First-principles data

When a C atom (in C2H3O; bonded to O and C, and to 3 Ta of the surface) of reacted acetic acid (split into C2H3O (on Ta), O (on Ta) and H (on Ta)) on bare θ-TaN(0001), ending in Ta (areal coverage of 1.12 per square nanometer) is calculated with RPBE ΔSCF on r2SCAN+rVV10 geometries (remark: not checked against measurements; the surface is metastable, as it has a lower form; other products may be lower), the C 1s CLS (reference: C bonded to 2 O and C in AcOH gas, adsorbate-free surface WF added) is -5.08 eV.
We ran r2SCAN+rVV10 on monoclinic P21/c Hf0.25Zr0.75O2 with 12.5% cation-site Ga doping and 3.12% of O sites vacant for charge compensation (zero stress, one Zr21Hf7Ga4O62 special quasirandom structure (SQS)) and found that its mean BEC of Ga is 3.51 e, its mean BEC of Zr is 5.20 e, its mean BEC of Hf is 5.10 e and its mean BEC of O is -2.56 e.
We ran r2SCAN on r2SCAN+rVV10 geometries on a surface O atom (bonded to 2 Al, and to W of the adsorbate; 0.1 Å above the adsorbate-free surface's top heavy atom) beside the adsorbed product of the step O-H* + O-WCl4* → (O)2WCl3* + HCl (earlier: WCl5 binds at O-H and loses Cl as HCl) on hydroxyl-covered (0001) face of alpha-Al2O3 bearing 15.3 bridged OH groups per square nanometre (areal coverage of 0.73 per square nanometer) (remark: the product may have lower forms) and found that its net Bader charge of the oxygen atom in the ground state is -1.23 e.
We ran PBEsol on HSE06 geometries on silver incorporated on the hafnium sublattice in monoclinic hafnium oxide (P21/c, no. 14) (charge +2, spin 1/2, about C1 symmetry, nucleus: O with 1 Ag at 2.07 Å and 3 Hf at 2.17 to 2.36 Å, 2.71 Å from the atom with the most spin) and found that its ¹⁷O isotropic hyperfine coupling constant is -1.90 MHz, its anisotropic part b of the ¹⁷O hyperfine interaction (A∥ = a_iso + 2b) is -4.46 MHz, its ¹⁷O C_Q is -6.79 MHz and its Voronoi spin population of the atom is 0.027 electrons.
We ran RPBE on r2SCAN geometries on Zr migration by the vacancy mechanism in Ni2Al3 (P-3m1) (on Ni's site, paired with a vacancy of Ni) (remark: not checked against measurements; a lower resting form in this method isn't counted; an upper bound; activation energies built on it missed their lab check) and found that its E_m in the (001) plane is 2.09 eV, its upper bound on the 3D migration barrier is 2.24 eV and its highest transition-state energy among the impurity hops, referenced to the ground-state impurity–vacancy complex is 1.26 eV.
We ran HISS on the complex formed by magnesium incorporated on the silicon sublattice and fluorine in an interstitial position in 4H-silicon carbide (at a cubic (k) Si lattice site, total spin moment 2 μB in the +1 charge state and 1 μB in the 0 charge state) (remark: the spin is unsure; such values missed their lab check) and found that its free-to-bound emission linewidth at 0 K (electron capture in charge state +1) is 0.37 eV.
We ran HSE06 on r2SCAN geometries on an O atom (bonded to 2 In and 2 Zn at 1.96 to 2.27 Å) in a-InZnO (In:Zn = 2:1) (defect-free, melt-quenched sample 5) (remark: such values missed their lab check; a learned potential made the glass) and found that its ¹⁷O C_Q is -1.92 MHz.
We ran binary-encounter-Bethe (BEB) theory on G0W0 levels//ωB97X-D3(BJ) on gaseous Ti(vinyl)(OMe)3 (name: trimethoxo(vinyl)titanium) (remark: not checked against measurements) and found that its maximum total EI cross section is 24.1 Å² and its electron energy at which the ionization cross section peaks is 79 eV.
When a gain peak (mostly the symmetric C-H stretch of CH3 bonded to N; the lower in wavenumber of 2 such) in the infrared difference spectrum (after less before, reacting groups only, field normal to the surface, 20 cm-1 line width) of the step Hf(NMe2)4 → Hf(NMe2)3* + NMe2* on uncovered GaN(10-10) (computational cell 1.0 nm² in area) is calculated with r2SCAN+rVV10 (remark: the product may have lower forms), the wave number (harmonic) is 2920 cm⁻¹.
When a Ga atom (with a share of the trapped electrons; neighbours O at 1.95, 2.01, 2.03 and 2.07 Å; nearest metal Ga at 2.54 Å; 1.68 Å from the defect) at an O vacancy (charge 0; the missing O was bonded to 2 Ga; nearest metals Ga at 1.7 Å, Ga at 1.7 Å, Zn at 2.7 Å, Ga at 2.9 Å and Zn at 3.1 Å) in amorphous In-Ga-Zn-O (In:Ga:Zn = 1:4:1) is calculated with HSE06 on r2SCAN geometries (remark: such values missed their lab check; a learned potential made the glass), the ⁷¹Ga quadrupolar coupling constant C_Q is -12.3 MHz and the quadrupole asymmetry parameter η is 0.35.
When the reaction Ge-S + H2 → Ge-H + H-S of one molecule with one Ge-S bond in GeS2 with an amorphous structure (scission of one 2.14 Å bond chosen for its low-energy product, with 3 S around the attacked germanium and 2 Ge subtending 104° at the leaving sulfur) is calculated with r2SCAN+rVV10 (remark: this method missed its lab check on reaction energies; a learned potential made the glass; the attacked bond doesn't fully break), the Gibbs free energy of reaction at 25 °C with each gas at 1 bar is -0.16 eV, the Gibbs free energy of reaction at 400 °C with each gas at 1 bar is 0.33 eV and the Gibbs free energy of reaction at 900 °C with each gas at 1 bar is 0.98 eV.
When Hg on Ti's site in rutile TiO2 (P42/mnm) (net spin 0 μB at charge 0 and 1 μB at charge -1, in a metastable form at charge -1) is calculated with DFT (r2SCAN) (remark: one charge is never the lowest (negative U); one charge would lose its carrier to a band; depends on the cell's size; such energies were too low in their lab check), the vertical electron photoionization energy of the defect in charge state -1 is 0.20 eV.
When the gas-phase ion-pair formation e⁻ + TeCl(OtBu) → TeCl⁻ + OtBu⁺ (rearranged) + e⁻ is calculated with ωB97M-V//ωB97X-D3(BJ) (remark: not checked against measurements), the 0 K thermochemical limit for the reaction is 5.79 eV.
We ran DFT (r2SCAN) on an O atom (bonded to 2 In and 1 Ga at 1.83 to 2.16 Å) in amorphous In-Ga oxide (In:Ga = 1:1) (defect-free, quenched sample 5) (remark: such values missed their lab check; a learned potential made the glass; the sign means little, as η is near 1) and found that its ¹⁷O C_Q is 3.65 MHz and its quadrupole asymmetry parameter η is 0.92.
When the gas-phase ligand exchange Sc(N(CH3)2)3 + Al(CH3)3 → Sc(N(CH3)2)2(CH3) + Al(N(CH3)2)(CH3)2 is calculated with collision-limit rate theory on PW6B95-D3(BJ)//ωB97X-D3(BJ) (remark: not checked against measurements; no saddle was found, and the real rate may be far lower; the pair may be trapped as a complex), the upper-bound log₁₀[k_∞(100 °C)/(cm³ molec⁻¹ s⁻¹)] is -11.4, the upper-bound log₁₀[k_∞(200 °C)/(cm³ molec⁻¹ s⁻¹)] is -10.8, the upper-bound log₁₀[k_∞(300 °C)/(cm³ molec⁻¹ s⁻¹)] is -10.5 and the upper-bound log₁₀[k_∞(400 °C)/(cm³ molec⁻¹ s⁻¹)] is -10.2.
We ran DFT (r2SCAN) on hafnium disilicide (Cmcm, no. 63) (C49, cell axes c < a < b, shear loading in the (010)[001] system with the other stress components held at zero) and found that its deformation energy (1.4% strain in shear) is 1.1 meV per atom, its deformation energy (3.5% strain in shear) is 7.0 meV per atom, its deformation energy (7% strain in shear) is 27.8 meV per atom, its deformation energy (10.5% strain in shear) is 61.8 meV per atom, its deformation energy (14% strain in shear) is 107.2 meV per atom and its deformation energy (17.5% strain in shear) is 159.8 meV per atom.
When a surface O atom (bonded to Si, and to Co of the adsorbate; 0.3 Å below the adsorbate-free surface's top heavy atom) beside the adsorbed product of the step O-Co(C5H5)* + H2O2 → O-Co(OOH)* + CpH (earlier: CoCp2 binds at O-H and loses Cp as CpH) on α-cristobalite SiO2(101) with 4.9 Q³ silanols/nm² (areal coverage of 0.61 per square nanometer) is calculated with r2SCAN on r2SCAN+rVV10 geometries (remark: the product may have lower forms), the net Bader charge of the oxygen atom in the ground state is -1.44 e and the q_Bader(O) with the core hole (hole charge included) is -0.83 e.
We ran hybrid DFT (HSE06) on gallium-vacancy-assisted migration of gallium-site scandium in cubic gallium arsenide (path: the lowest for long-range travel, charge -3) (remark: a rival form or path lies close; the same calculation in r2SCAN missed its lab check) and found that its lowest eigenvalue of the saddle-point elastic dipole tensor relative to the orientation-averaged ground state (positive for lattice expansion) is -5.4 eV, its ΔP_2 (ΔP_1 ≤ ΔP_2 ≤ ΔP_3), principal values of the saddle-point elastic dipole minus the orientation-averaged ground-state dipole, positive = expansive is 0.7 eV and its max. principal value of the migration dipole tensor, transition state minus orientational average of the ground state (> 0 for expansion) is 3.7 eV.
When the aqueous cleavage of the Si-C bond of Si(OH)2F-CH2SiH3 (a cluster model of SiC or SiCO) by F⁻ with NH4⁺ (3 further explicit waters, etchant at 1 mol/L, its parts already together, associative path) is calculated with PBE0-D3(BJ)/SMD//B3LYP-D4 (remark: this method missed its lab check; the change with temperature is unreliable), the log10 of the per-bond transition state theory rate in s⁻¹ at 80 °C with 1 M preformed etchant complex is -10.1.
We ran r2SCAN molecular dynamics on the recoil ejection of AlCl from the surface of Cl/Al(100) at a coverage of 6.3 atoms/nm² (kick along the outward normal to the group fragment of 1 Al and 1 Cl as a whole with ligands that it shared with its neighbours, which has 7 Al-Al and 1 Cl-Al bonds to the surface and whose Al lies 5.03 Å below the highest atom, 1.27 nm² cell at 0 K, one trajectory after a recoil of 4.885 eV) and found that its greatest force pulling the fragment of 1 Al and 1 Cl back is 1.94 eV/Å, its rise of the fragment of 1 Al and 1 Cl at the greatest force is 1.52 Å, its angle of its flight from the normal (as the fragment of 1 Al and 1 Cl comes clear) is 33 degrees, its kinetic energy of its lateral motion (as the fragment of 1 Al and 1 Cl comes clear) is 0.12 eV, its kinetic energy of its rotation and vibration (as the fragment of 1 Al and 1 Cl comes clear) is 0.26 eV and its kinetic energy of the slab (as the fragment of 1 Al and 1 Cl comes clear) is 0.72 eV.
When the reactant complex of the gas-phase oxidative addition Rh(Me-amd)(CO) + CH4 → RhH(Me-amd)(CH3)(CO) (singlet; Me-amd: N,N'-dimethylacetamidinate) is calculated with ωB97M-V//ωB97X-D3(BJ) (remark: not checked against measurements), the relative enthalpy at 298 K (vs. separated reactants) is -53.4 kJ/mol.
We ran LAK on r2SCAN geometries on a Ga atom (bonded to 4 O; 3.31 Å from the defect) at an O vacancy (charge 0; the missing O was bonded to 2 Ga and 1 Zn; nearest metals Ga at 1.4 Å, Zn at 1.9 Å, Ga at 2.0 Å, Ga at 3.3 Å and Ga at 3.4 Å) in a-GaZnO (Ga:Zn = 1:1) (remark: such values missed their lab check; a learned potential made the glass) and found that its ⁷¹Ga quadrupolar coupling constant C_Q is 19.1 MHz.
We ran HISS on interstitial F next to interstitial O in diamond cubic Si (Fd-3m) (net spin 0 μB at charge +1 and 1 μB at charge 0) (remark: one charge is never the lowest (negative U); such values missed their lab check) and found that its Franck–Condon energy E_FC in final charge state +1, from the ground-state geometry of initial charge state 0 is 0.62 eV, its Huang–Rhys factor on the q = +1 potential energy surface, starting from the q = 0 structure is 15, its effective phonon frequency ħΩ for charge state +1 in the +1/0 configuration coordinate diagram is 43 meV, its effective phonon frequency ħΩ for charge state 0 in the +1/0 configuration coordinate diagram is 22 meV and its photoluminescence linewidth at 0 K for recombination of a valence-band hole with the defect in charge state 0 is 0.22 eV.
When the reaction tmeda* → CH3N(CH3)CH2CHN(CH3)CH3* + H* on Al-terminated NiAl(100) (tmeda: tetramethylethylenediamine) is calculated with rev-vdW-DF2, the C-H bond length in the transition state (breaking bond) is 1.52 Å, the ν_imag of the transition state (magnitude, slab frozen) is 1234 cm⁻¹, the q_Bader(ads) at the TS is -0.90 e and the ΔE_ZPE‡ for the forward reaction is -0.18 eV.
We ran r2SCAN ΔSCF on HSE06 geometries on an O atom (bonded to 3 Al at 1.82 to 1.88 Å; 4.3 Å from the defect's centre; 4.4 Å into the amorphous Al2O3 from the interface at the N face (000-1) of GaN) at interstitial H (charge +1; 2.6 Å into the amorphous Al2O3 from the interface at the Ga face (0001) of GaN) in a stack of Al2O3 on GaN(0001) (remark: atoms' shifts narrowly missed their lab check; one small model of the interface; the glass has partly ordered) and found that its O 1s chemical shift from the average binding energy in the bulk-like region of the amorphous Al2O3 in the absence of the defect is 0.26 eV.
When gaseous Ag(MeCp) (name: (methylcyclopentadienyl)silver) is calculated with binary-encounter-Bethe (BEB) theory on G0W0 levels//ωB97X-D3(BJ) (remark: not checked against measurements), the total cross section for ionization by electron impact at 50 eV is 21.6 Å², the total cross section for ionization by electron impact at 70 eV is 22.6 Å², the total cross section for ionization by electron impact at 100 eV is 21.8 Å², the total cross section for ionization by electron impact at 200 eV is 17.4 Å², the total cross section for ionization by electron impact at 500 eV is 10.3 Å² and the total cross section for ionization by electron impact at 1000 eV is 6.27 Å².
We ran binary-encounter-Bethe (BEB) theory on G0W0 levels//ωB97X-D3(BJ) on gaseous Mo(CO)5(SMe2) (name: pentacarbonyl(dimethyl sulfide)molybdenum) (remark: not checked against measurements) and found that its total cross section for ionization by electron impact at 8 eV is 0.203 Å², its total cross section for ionization by electron impact at 10 eV is 1.40 Å², its total cross section for ionization by electron impact at 12 eV is 2.74 Å², its total cross section for ionization by electron impact at 15 eV is 4.97 Å², its total cross section for ionization by electron impact at 20 eV is 11.3 Å² and its total cross section for ionization by electron impact at 30 eV is 21.0 Å².
We ran PBEsol on rescaled r2SCAN geometries on a freestanding 1.1-nm-thick (100)-oriented thin film of purple plague (Fm-3m, no. 225) (7-atomic-layer slab with two Al-terminated surfaces) and found that its Fermi-level DOS per atom is 0.376 states/(eV atom).
When molybdenum in an interstitial position in MgZnSe2 (P-4m2, no. 115) (atomically ordered alloy) is calculated with DD-RSH-CAM, the d_min(Mo–Se), q = +3 is 2.69 Å, the d_min(Mo–Se), q = +2 is 2.66 Å, the d_min(Mo–Zn), q = +1 is 2.63 Å, the d_min(Mo–Zn), q = 0 is 2.59 Å and the d_min(Mo–Zn), q = -1 is 2.52 Å.
When the reaction Al(CH3)3* → Al(CH3)2* + CH3* on Al-terminated γ-TiAl(110) precovered with 8.8 CH3 per nm² (slab area 1.37 × 10⁻¹⁴ cm² per cell) is calculated with harmonic transition-state theory on RPBE//rev-vdW-DF2 (remark: the layer has a lower arrangement that the search missed; the saddle has no imaginary mode on a rigid slab; the surface itself rearranges; the layer rearranges into a higher form than its reference, and a lower one may exist; the search may have missed a lower arrangement of the layer; may include a further rebuilding of the surface; the layer is metastable; may be too fast, as any rise to the separated fragments isn't counted), the log10 γ (reaction probability per gas-phase collision with the surface, no blocking by the layer, 300 °C) is -44.1.
When gaseous SFBr (name: bromofluorosulfur) is calculated with binary-encounter-Bethe (BEB) theory on G0W0 levels//ωB97X-D3(BJ) (remark: not checked against measurements), the electron energy at which the ionization cross section peaks is 74 eV.
When the reaction N-AlMe2* + NH2 → N-AlMe(NH2)* + Me (ligand's substitution by a radical; following N-H* + AlMe3 → N-AlMe2* + CH4; the grafted Al is bonded to one N and one NH2 of the surface) on AlN(10-10), with one NH2 on each top Al and one H on each top N (0.93 nm² cell) is calculated with ωB97M-V//r2SCAN+rVV10 (remark: not checked against measurements), the E_ads before reaction (negative = bound) is -0.33 eV, the energy of reaction between isolated reactants and isolated products is -1.21 eV, the product-complex energy relative to the separated reactants (products adsorbed, not yet desorbed) is -1.42 eV and the desorption energy E_des (gaseous product) is 0.21 eV.